compound, symmetry, method, remark, formation energy per atom [eV per atom]
ZrCo2Sb2, P-3m1, LDA, doubtful: it includes the strain energy of another functional's geometry, -0.32
CuPt6Zr, P4/mmm, r2SCAN, -, -0.64
TiMn2S4, Cm, SOGGA, doubtful: it includes the strain energy of another functional's geometry, -0.80
Al3Ga4PAs6, R3m, HSE06, -, -0.55